| compound | space group | method | mean atomic volume [Å^3/atom] |
|---|---|---|---|
| SnGe5S2Te4 | Cm, no. 8 | DFT (PBEsol) | 24.8 |
| ZrTa3C4 | Cmmm, no. 65 | SOGGA | 11.3 |